First-principles data

W₂MoS₆O₃ (#65) by PBEsol -> mean distance from S to its 2 nearest neighbours 2.345 Å
rock salt AlN by PBEsol -> lattice constant a 4.045 Å, density 4.114 g/cm³, mean distance to the nearest neighbour 2.022 Å, mean distance from Al to its 6 nearest neighbours 2.022 Å; vs measured: a = 4.04 Å (rocksalt); AlN (wurtzite, P63mc): density 3.3 g/cm³ (298 K)
LiPdGa₂ intermetallic (#225), (110) slab, 8.8 Å film by optB88-vdW -> density of states within about 0.2 eV of the Fermi level 0.353 states/eV per atom
orthorhombic Co₂P(010), 5.2 Å film by PBEsol -> density of states within about 0.2 eV of the Fermi level 1.328 states/eV per atom
TaC (P63/mmc), neutral Ta interstitial, 32-atom cell by PBE -> largest shift of a host atom 0.176 Å
strontium lead titanium oxide SrPbTi₂O₆ (#25) by rSCAN -> calculated widest gap near the Fermi level 2.651 eV, calculated gap between filled and empty levels 2.651 eV; vs measured: Pb0.5Sr0.5TiO3 (alloy): optical gap 3.55 eV (film)
Ba2AgSb (Fm-3m), (110) surface, 11.6 Å film by PW91 -> electron affinity 2.68 eV
GeSiN₂O(001) (#4), 4.8 Å film by HSE06 -> calculated smallest direct gap 4.211 eV
Bi₂O₂Te(101) (#139), 11.5 Å film by PBE+D4 -> surface energy 0.74 J/m2
MoSeTe (#160) by HSE06@PBE -> calculated band gap 0.94 eV
RuNi₂Cu₂ intermetallic (#12), (001) slab, 8.1 Å film by PBEsol -> mean distance to the nearest neighbour 2.444 Å, distance between the film's outermost nuclei 7.148 Å, shortest distance between two atoms 2.424 Å
LiIn2Ag (P4/mmm) by rev-vdW-DF2 -> calculated band gap 0.00 eV